DFT results

Formula & Symmetry & System & Method & Remark & Result \\
\hline
a single Ru adatom on Cu(111) under 3% of biaxial compression & - & - & r²SCAN+rVV10 & - & nearest-neighbor Cu distance at the saddle point of the minimum-barrier hop 2.42 Å; elevation above the unadsorbed surface's outermost atom at the activated state of the easiest hop 1.91 Å; Bader charge at the saddle point of the lowest-barrier hop 0.14 e; size of the adatom's Hirshfeld spin moment at the activated state of the easiest hop 2.60 μB \\
α-cristobalite SiO$_2$(101) at a single-silanol coverage of 4.9 groups/nm² & - & etch step (*O)3SiBr + H2O(g) → (*O)3Si(OH) + HBr(g) (H2O replacing Br), 1.63 nm² cell & transition-state theory on r²SCAN+rVV10 & this method missed its lab check on barriers; a higher saddle may lie on the way & log10 of the elementary-step rate per free surface site in s⁻¹ from the gas at p = 1 Torr and T = 25 °C -5.6; log10 of the elementary-step rate per free surface site in s⁻¹ from the gas at p = 1 Torr and T = 250 °C -2.7; log10 of the elementary-step rate per free surface site in s⁻¹ from the gas at p = 1 Torr and T = 600 °C -1.1; decadic logarithm of the barrier-crossing rate constant in s⁻¹ from the adsorbed state at 25 °C -5.2; decadic logarithm of the barrier-crossing rate constant in s⁻¹ from the adsorbed state at 250 °C 1.8; decadic logarithm of the barrier-crossing rate constant in s⁻¹ from the adsorbed state at 600 °C 5.5 \\
reaction Ti(N(CH3)2)4* + H* → Ti(N(CH3)2)3* + HN(CH3)2* on Al-terminated γ-TiAl(110) & - & - & r²SCAN+rVV10//rev-vdW-DF2 & the same calculation in rev-vdW-DF2 missed its lab check; a lower path, on which other bonds change too, may exist; the slab's lower magnetic state isn't used & activation energy E$_a$ (reference: reactants adsorbed separately) 1.65 eV \\
clean Ru(0001) surface & - & reaction Hf(OtBu)4 → C16H35HfO4* + H* (by C-H scission; Hf(OtBu)4 = tetrakis(tert-butoxo)hafnium) at a full inhibitor layer of trimethoxy(propyl)silane (bound by Si(nPr)(OMe)3 → SiC6H15O3* + ½ H2; 1.9 per nm²), 1.57 nm² cell, gas at 10 Pa & transition-state theory on optB88-vdW//r²SCAN+rVV10 & not checked against measurements; an unconfirmed saddle; the inhibitors move aside, over an unknown barrier; with estimated vibrations & Arrhenius activation energy E$_a$ with the adsorbed state as initial state, T = 250 °C 1.33 eV; base-10 logarithm of the unimolecular rate constant from the adsorbed state in s⁻¹ at 250 °C -1.4; log10(k_−1/s⁻¹) for the reverse step at 250 °C 7.6; log10 of the fraction of impinging molecules that react at 250 °C -10.5 \\
bare C54-TiSi2(001) & - & N atom (bonded to 2 H and C, and to Ti of the surface) of intact adsorbed aniline, coverage 0.64 per nm² & RPBE ΔSCF on r²SCAN+rVV10 geometries & not checked against measurements; the thin slab distorts; the surface is metastable, as it has a lower form; a bond of the surface opens & core-level N 1s binding-energy shift (relative to N bonded to 2 H and C in gaseous aniline, after adding the adsorbate-free surface's work function) -0.69 eV \\
Ir on Nb's site in amorphous Ni60Nb40 & - & mean over sites & PBEsol on r²SCAN geometries & not checked against measurements; a learned potential made the glass; only 2 sites gave a value & site-substitution energy against elemental bulk Ir and Nb -0.42 eV \\
GaSb & F-43m & Si on Sb's site at the intrinsic stacking fault on (111), charge -1 & HSE06 on r²SCAN geometries & not checked against measurements & dopant segregation energy at the site closest to the fault plane, taken from the side of the polar fault with the lower dopant energy, negative values meaning segregation is favored 0.057 eV; minimum segregation energy over sites near the planar fault, for the side of the polar fault on which the defect has the lower energy, negative if bound to the fault 0.031 eV \\
Co(0001) with adsorbed TiBr$_4$ and no other surface species or termination layer & - & coverage 1.19 per nm², intact & vdW-DF2 & the same calculation in r2SCAN+rVV10 missed its lab check & energy of adsorption, negative when adsorption is favorable -1.43 eV \\
gaseous SbBr2⁻ & - & triplet, anion of: antimony dibromide & ωB97X-D3(BJ) & a ground state's spin is unsure & distance from central Sb to ligand Br 2.753 Å; angle Br-Sb-Br 180 degrees \\
InGaZnO$_4$ (amorphous, low density, 5.53 g/cm³) & - & Ga atom (bonded to 4 O; 2.90 Å from the defect) at an O vacancy (charge 0; the missing O was bonded to 2 Ga and 2 Zn; nearest metals Ga at 1.2 Å, Zn at 1.8 Å, Zn at 1.9 Å, Ga at 2.6 Å and Ga at 2.9 Å) & HSE06 on r²SCAN geometries & such values missed their lab check; a learned potential made the glass & NQCC C_Q for Ga-71 -21.8 MHz \\
reaction Cu(cyclo[CCHCHCHCH])* → Cu* + cyclo[CCHCHCHCH]* on Al-terminated θ-CuAl2(001) & - & - & optB88-vdW//rev-vdW-DF2 & the same calculation in rev-vdW-DF2 missed its lab check; the saddle has no imaginary mode on a rigid slab; the surface itself rearranges & activation energy from the adsorbed reactant 0.13 eV \\
isolated neutral Xe–Ba atom pair & - & lowest electronic state found, relative to the separate atoms & scalar-relativistic Hartree-Fock & not checked against measurements & E$_{int}$ at R = 3.75 Å 0.335 eV; E$_{int}$ at R = 4 Å 0.244 eV; E$_{int}$ at R = 4.4 Å 0.145 eV \\